ScZr₃Cl₄ in R-3m, rhombohedral by hybrid DFT (HSE06) => calculated smallest direct gap 0.52 eV
BiRhSe in P2₁3, cubic by hybrid DFT (HSE06) => calculated smallest direct gap 1.02 eV
BaPb₂TeO₆ in C2/m, monoclinic by r²SCANh => calculated smallest direct gap 3.97 eV
Bi₂TeO₆ in Cmce, orthorhombic by hybrid DFT (HSE06) => calculated smallest direct gap 2.86 eV
Na3YCu2Se4 in P21/m by hybrid DFT (HSE06) => calculated smallest direct gap 1.86 eV, crystal density 4.57 g/cc, signed distance to the hull of all other phases (positive above) 41 meV atom⁻¹
CsLu₅Se₈ in Immm, orthorhombic by hybrid DFT (HSE06) => calculated smallest direct gap 2.42 eV
Pb₂MnReO₆ in P2/c, monoclinic by r²SCAN+U => calculated smallest direct gap 0.28 eV
CuSbSe₂ in P-3m1, trigonal by hybrid DFT (HSE06) => calculated smallest direct gap 0.57 eV
Cs2RbInCl6 in Fm-3m by hybrid DFT (HSE06) => calculated smallest direct gap 5.29 eV
RbLiZn₃O₄ in Cm, monoclinic by r²SCANh => calculated smallest direct gap 3.17 eV, crystal density 5.19 g/cc, signed distance to the hull of all other phases (positive above) 7 meV atom⁻¹
ThTe2I2 in C2/m by hybrid DFT (HSE06) => calculated smallest direct gap 1.49 eV
BaMg4SiAs2 in P63/mmc by hybrid DFT (HSE06) => calculated smallest direct gap 1.56 eV
Ruddlesden-Popper Ba2PbO4 in I4/mmm by DFT (r2SCAN) => calculated smallest direct gap 2.24 eV
NO₃Cl in P2₁2₁2₁, orthorhombic by HSE06+D3 => calculated smallest direct gap 5.20 eV, crystal density 1.95 g/cc, signed distance to the hull of all other phases (positive above) 54 meV atom⁻¹
YZrI₆ in R32, rhombohedral by hybrid DFT (HSE06) => calculated smallest direct gap 1.69 eV
Y₆NiI₁₀ in P-1, triclinic by hybrid DFT (HSE06) => calculated smallest direct gap 0.98 eV, calculated SOC-corrected band gap 0.87 eV
BeV₂O₂F₂ in I4₁md, tetragonal by r²SCAN+U => calculated smallest direct gap 2.23 eV
Ag3MnO4 in P-43n by DFT-PBE => calculated smallest direct gap 0.25 eV
CuAu3S2 in R-3m by hybrid DFT (HSE06) => calculated smallest direct gap 2.70 eV
Rb2Sr2NF3 in R-3m by hybrid DFT (HSE06) => calculated smallest direct gap 2.13 eV
LiLuOF₂ in P2₁/m, monoclinic by hybrid DFT (HSE06) => calculated smallest direct gap 6.53 eV
ScHSe in P-6m2, hexagonal by DFT (r2SCAN) => calculated smallest direct gap 1.07 eV
NaBO2 in Pa-3 by DFT-PBE => calculated smallest direct gap 4.81 eV
Ca₃InTeI₅ in R3m, rhombohedral by hybrid DFT (HSE06) => calculated smallest direct gap 2.98 eV